{"compound": "LaNi3Cu2", "space_group": "P6/mmm, No. 191", "method": "DFT (PBEsol)", "average DOS within approximately ±0.2 eV of the Fermi level [states/eV per atom]": 0.578}
{"compound": "LuMoO4Br", "space_group": "P-1, No. 2", "system": "under uniaxial strain of +1.6% in the [001] direction", "method": "DD-RSH-CAM+SOC", "calculated lowest direct bandgap [eV]": 4.659}
{"compound": "HfNiC", "space_group": "P-62m, No. 189", "method": "DFT (PBEsol)", "remark": "doubtful", "ρ(300 K) [μΩ-cm]": 90.9}
{"compound": "CuZnI3Br", "space_group": "P1, No. 1", "method": "r2SCAN+D3(BJ)", "volume [Å³ per atom]": 33.3}
{"compound": "gamma-CsPbI3", "space_group": "Pnma", "method": "DFT (PBEsol)", "lowest zone-centre optic mode frequency (negative when imaginary) [1/cm]": 16.74}
{"compound": "HfSnS2Se2", "space_group": "Cm", "method": "r2SCAN+D3(BJ)-ATM", "volume [Å³ per atom]": 24.8}
{"compound": "MnCo4InGa2", "space_group": "Pmmm, No. 47", "method": "DFT (PBEsol)", "net magnetization [μ_B/atom]": 0.60}
{"compound": "AlB3N3As", "space_group": "Pm", "method": "DFT (PBEsol)", "heat of formation [eV/atom]": -0.58}
{"compound": "ZnHfN2", "space_group": "P3m1, No. 156", "method": "DFT (LDA)", "volume [Å³ per atom]": 11.5}
{"compound": "BaSr3O4", "space_group": "Cmmm, No. 65", "method": "DFT (r2SCAN)", "volume [Å³ per atom]": 18.3}
{"compound": "Cu2ZnSiS2Te2", "space_group": "C2, No. 5", "system": "(001)-plane biaxial strain: +0.75%", "method": "SCAN+rVV10", "volume [Å³ per atom]": 21.6}
{"compound": "HfTi5W2Zn4", "space_group": "I4/mmm, No. 139", "method": "DFT (r2SCAN)", "crystal density [g cm⁻³]": 9.037, "average nearest-neighbor distance ⟨dNN⟩ [Å]": 2.732, "a [Å]": 4.524, "unit cell dimension c [Å]": 18.80, "mean bond length between the Hf site and its 8 nearest neighbours [Å]": 2.807}
{"compound": "HfTa2C3", "space_group": "P-3m1, No. 164", "method": "DFT (PBEsol)", "volume [Å³ per atom]": 13.3}
{"compound": "Mg8SnGe3", "space_group": "Pm-3m, No. 221", "method": "PET-OMAD-S (machine-learned potential)", "B0 [GPa]": 47}
{"compound": "Li2BaGeSe2S2", "space_group": "Fmm2, No. 42", "method": "DFT (r2SCAN)", "calculated VBM–CBM gap [eV]": 2.19}
{"compound": "Cd4HgS4Te", "space_group": "Imm2", "system": "-2% biaxial strain in the (001) plane", "method": "hybrid DFT (HSE06)", "calculated VBM–CBM gap [eV]": 0.91}
{"compound": "GePbSi3C4Sn", "space_group": "P1, No. 1", "method": "hybrid DFT (HSE06)", "calculated VBM–CBM gap [eV]": 1.53}
{"compound": "NiZn8", "space_group": "I4/mmm", "method": "PBEsol+DMFT", "max. long-lived d moment (PM state) [μ_B]": 0.034, "maximum short-time (τ = 0) d-shell moment [μ_B]": 0.875, "QP mass enhancement": 1.054}
{"compound": "CdHgS2", "space_group": "I-42d", "system": "+0.5% biaxial strain in the (100) plane", "method": "DFT (PBEsol)", "remark": "without LO-TO splitting", "ω_max(Γ) [1/cm]": 284}
{"compound": "MgZn4SeTe4", "space_group": "Imm2, No. 44", "system": "under uniaxial strain of +2.4% in the [001] direction", "method": "DFT (r2SCAN)", "static dielectric constant κ": 9.9}
{"compound": "Ag2Au", "space_group": "I4/mmm, No. 139", "system": "+3% (001) biaxial strain, out-of-plane dimension fixed", "method": "DFT (PBEsol)", "lowest zone-centre optic mode frequency (negative when imaginary) [1/cm]": 76.98}
{"compound": "Cs2GeCl5I", "space_group": "I4mm, No. 107", "system": "(110)-plane biaxial strain: +0.75%", "method": "hybrid DFT (HSE06)", "calculated VBM–CBM gap [eV]": 2.21}
{"compound": "HfGe", "space_group": "P6_3/mmc, No. 194", "system": "B4-type starting model", "method": "AM05", "average DOS within approximately ±0.2 eV of the Fermi level [states/eV per atom]": 0.159, "E − E(Fm-3m) [meV atom⁻¹]": 429.4}
{"compound": "CaPdAlGe", "space_group": "R3m", "method": "DFT (PBEsol)", "heat of formation [eV/atom]": -0.64}
{"compound": "Cd4Hg3S6Se", "space_group": "R3m", "system": "at 1 GPa", "method": "optB88-vdW", "volume [Å³ per atom]": 26.5}
{"compound": "IrNiSn4", "space_group": "P4/mmm, No. 123", "method": "DFT (r2SCAN)", "a [Å]": 4.460, "unit cell dimension c [Å]": 6.251, "crystal density [g cm⁻³]": 9.690, "average nearest-neighbor distance ⟨dNN⟩ [Å]": 2.710}
{"compound": "ScNi4Al", "space_group": "Cmmm", "method": "HSE12s", "volume [Å³ per atom]": 12.9}
{"compound": "Sr2CaCo3Si6", "space_group": "C2/m", "method": "DFT (PBEsol)", "heat of formation [eV/atom]": -0.56}
{"compound": "AuAgCl6", "space_group": "R-3", "system": "-0.5% biaxial strain in the (0001) plane", "method": "PBEsol+D3(BJ)-ATM", "remark": "without LO-TO splitting", "ω_max(Γ) [1/cm]": 315}
{"compound": "Hf2In2N", "space_group": "R-3m, No. 166", "method": "MACE-MPA-0 (machine-learned potential)", "C44 [GPa]": 42.54, "VRH Poisson's ratio": 0.300, "polycrystalline longitudinal elastic wave velocity vl [km/s]": 4.136, "transverse wave speed cT in a polycrystalline solid [km/s]": 2.211, "θD^el [K]": 277.9}
{"compound": "TiZr2S3Se3", "space_group": "P3m1, No. 156", "method": "DFT (LDA)", "remark": "doubtful: it includes the strain energy of another functional's geometry", "heat of formation [eV/atom]": -1.41}
{"compound": "LiBeP", "space_group": "P-6m2, No. 187", "method": "DFT (r2SCAN)", "heat of formation [eV/atom]": 0.21}